DFT results

At the r²SCAN level, W3Pd (Pm-3n) shows a near-Fermi-level density of states (DOS, window half-width ≈ 0.2 eV) of 0.905 states/eV per atom. At the SevenNet-l3i5 (machine-learned potential) level, Al1 La6 Sn1 Zn4 (I4/mmm, tetragonal) shows a Hill-averaged shear modulus G_H of 14.84 GPa, a Young's modulus (Voigt–Reuss–Hill average) of 40.20 GPa, an elastic modulus C11 of 74.11 GPa, an elastic modulus C12 of 23.07 GPa, an elastic modulus C13 of 41.50 GPa and an elastic modulus C33 of 54.73 GPa.